Simulation summary

formula; functional; remark; result
InN(10-10) [P63mc]/SrO(100) [Fm-3m] stack; r2SCAN+rVV10; -; "work per unit area to separate the interface into two free surfaces 1.23 J m-2; minimum atom–atom distance between film and substrate 2.24 Å; interface dipole (ID) 2.14 eV"
NiGe(001) [Pnma]/NbGa3(112) [I4/mmm] stack; r2SCAN+rVV10; -; "work per unit area to separate the interface into two free surfaces 2.47 J m-2; minimum atom–atom distance between film and substrate 2.44 Å; work function difference (NiGe minus NbGa3) 0.26 eV"
ZrMo2(110) [Fd-3m]/V3B4(001) [Immm] stack; r2SCAN+rVV10; -; "work per unit area to separate the interface into two free surfaces 4.80 J m-2; minimum atom–atom distance between film and substrate 2.31 Å; work function difference (ZrMo2 minus V3B4) -0.27 eV"
P42/nmc HfO2(100) on P63mc GaN(11-20); r2SCAN+rVV10; -; "work per unit area to separate the interface into two free surfaces 1.55 J m-2; minimum atom–atom distance between film and substrate 1.90 Å; interface dipole (ID) -1.52 eV"
HfZrO4(001) [P-1] [baddeleyite (001)]/La2Sn2O7(100) [Fd-3m] stack; r2SCAN+rVV10; -; "work per unit area to separate the interface into two free surfaces 1.80 J m-2; minimum atom–atom distance between film and substrate 2.03 Å; interface dipole (ID) 0.27 eV"
Ca2Ge(001) [Pnma]/Ba2HfS4(001) [I4/mmm] stack; r2SCAN+rVV10; -; "work per unit area to separate the interface into two free surfaces 0.76 J m-2; minimum atom–atom distance between film and substrate 2.73 Å; interface dipole (ID) 0.07 eV"
Ce(001) in contact with Ta2C(01−11); r2SCAN+rVV10; -; "reversible work per unit area to separate the interface into two free surfaces 3.12 J m-2; W_ad (capped at 2γ_metal) 2.92 J m-2; wetting angle θ 0 degrees; interface spacing 2.47 Å"
Cu(111) [Fm-3m]/LaMg3(111) [Fm-3m] stack; r2SCAN+rVV10; -; "work per unit area to separate the interface into two free surfaces 2.40 J m-2; minimum atom–atom distance between film and substrate 2.41 Å; work function difference (Cu minus LaMg3) 1.18 eV"
Ni(001) in contact with KCl(001); r2SCAN+rVV10; this method failed a lab check: a work of adhesion's change between two substrates; "reversible work per unit area to separate the interface into two free surfaces 0.50 J m-2; W_ad (capped at 2γ_metal) 0.50 J m-2; wetting angle θ 146 degrees"
YMg(110) [Pm-3m]/Bi2Te3(0001) [R-3m] stack; r2SCAN+rVV10; this method failed a lab check: work of separation; work per unit area to separate the interface into two free surfaces 1.68 J m-2
CsBr(110) [Pm-3m]/CdSiAs2(101) [I-42d] stack; r2SCAN+rVV10; -; "work per unit area to separate the interface into two free surfaces 0.34 J m-2; minimum atom–atom distance between film and substrate 2.80 Å; interface dipole (ID) -0.67 eV"
Pr2O3(0001) [P-3m1]/RbErO2(0001) [R-3m] stack; r2SCAN+rVV10; -; "work per unit area to separate the interface into two free surfaces 0.22 J m-2; minimum atom–atom distance between film and substrate 3.33 Å; interface dipole (ID) 0.56 eV"
Hf(0001) [P63/mmc]/PbTiO3(100) [P4mm] stack; r2SCAN+rVV10; this method failed a lab check: work of separation; work per unit area to separate the interface into two free surfaces 3.15 J m-2
HfIr3(100) [Pm-3m]/Ni(100) [Fm-3m] stack; r2SCAN+rVV10; -; "work per unit area to separate the interface into two free surfaces 5.17 J m-2; minimum atom–atom distance between film and substrate 2.43 Å; work function difference (HfIr3 minus Ni) 0.09 eV"
BaTiO3(11-20) [R3m]/CuAlSe2(110) [I-42d] stack; r2SCAN+rVV10; -; "work per unit area to separate the interface into two free surfaces 1.33 J m-2; minimum atom–atom distance between film and substrate 1.77 Å; interface dipole (ID) -1.64 eV"
OsSb2(110) [Pnnm]/BPO4(100) [I-4] stack; r2SCAN+rVV10; -; "work per unit area to separate the interface into two free surfaces 0.18 J m-2; minimum atom–atom distance between film and substrate 2.86 Å; interface dipole (ID) -0.01 eV"
AgMg(110) in contact with TaN-terminated Ta2N(11−21); r2SCAN+rVV10; -; "reversible work per unit area to separate the interface into two free surfaces 2.35 J m-2; W_ad (capped at 2γ_metal) 2.18 J m-2; wetting angle θ 0 degrees; interface spacing 2.27 Å"
Rh(111) in contact with SrO-terminated SrTiO3(001); r2SCAN+rVV10; this method failed a lab check: a work of adhesion's change between two substrates; "reversible work per unit area to separate the interface into two free surfaces 1.03 J m-2; W_ad (capped at 2γ_metal) 1.03 J m-2; wetting angle θ 128 degrees"
AgScO2(01-12) [R-3m]/LaCuOS(001) [P4/nmm] stack; r2SCAN+rVV10; -; "work per unit area to separate the interface into two free surfaces 0.94 J m-2; minimum atom–atom distance between film and substrate 1.95 Å; interface dipole (ID) -0.25 eV"
NdHg(100) [Pm-3m]/ZnAs(010) [Pbca] stack; r2SCAN+rVV10; this method failed a lab check: work of separation; work per unit area to separate the interface into two free surfaces 2.25 J m-2
PtSe2(0001) [P-3m1]/Al2O3(0001) [R-3c] stack; r2SCAN+rVV10; this method failed a lab check: work of separation; work per unit area to separate the interface into two free surfaces 0.47 J m-2
Cu15Si4(100) [I-43d]/Ba2SnO4(001) [I4/mmm] stack; r2SCAN+rVV10; this method failed a lab check: work of separation; work per unit area to separate the interface into two free surfaces 1.32 J m-2
Mg2Si(110) [Fm-3m]/Dy2O3(110) [Ia-3] stack; r2SCAN+rVV10; -; "work per unit area to separate the interface into two free surfaces 1.24 J m-2; minimum atom–atom distance between film and substrate 1.99 Å; interface dipole (ID) 2.29 eV"
SrSiO3(11-1) [C2/c]/KAgO(110) [I4/mmm] stack; r2SCAN+rVV10; -; "work per unit area to separate the interface into two free surfaces 0.46 J m-2; minimum atom–atom distance between film and substrate 2.45 Å; interface dipole (ID) 1.11 eV"
Pnma Ni2Si(101) on R-3m Bi2Se3(0001); r2SCAN+rVV10; this method failed a lab check: work of separation; work per unit area to separate the interface into two free surfaces 0.88 J m-2
Nd2O2Se(0001) [P-3m1]/BaZnO2(10-10) [P3121] stack; r2SCAN+rVV10; -; "work per unit area to separate the interface into two free surfaces 1.19 J m-2; minimum atom–atom distance between film and substrate 1.93 Å; interface dipole (ID) 0.06 eV"
C2/c CaAl4O7(100) on P42/mnm NiF2(101); r2SCAN+rVV10; -; "work per unit area to separate the interface into two free surfaces 1.18 J m-2; minimum atom–atom distance between film and substrate 1.86 Å; interface dipole (ID) -0.99 eV"
NiAl(110) on HfSi(111) (FeB structure); r2SCAN+rVV10; -; "reversible work per unit area to separate the interface into two free surfaces 2.87 J m-2; W_ad (capped at 2γ_metal) 2.87 J m-2; wetting angle θ 64 degrees; interface spacing 1.32 Å"
C(0001) [P63/mmc]/TiAl3(112) [I4/mmm] stack; r2SCAN+rVV10; -; "work per unit area to separate the interface into two free surfaces 0.36 J m-2; minimum atom–atom distance between film and substrate 3.58 Å; work function difference (C minus TiAl3) 0.06 eV"
I4/mmm Pr2O2Te(102) on Amm2 BaTiO3(100); r2SCAN+rVV10; -; "work per unit area to separate the interface into two free surfaces 1.81 J m-2; minimum atom–atom distance between film and substrate 1.87 Å; interface dipole (ID) -0.98 eV"
NiAl(111) [Pm-3m]/SrAl4O7(100) [C2/c] stack; r2SCAN+rVV10; this method failed a lab check: work of separation; work per unit area to separate the interface into two free surfaces 0.93 J m-2
P-3m1 Ag2F(01-11) on C2/m Zn2V2O7(110); r2SCAN+rVV10; this method failed a lab check: work of separation; work per unit area to separate the interface into two free surfaces 0.93 J m-2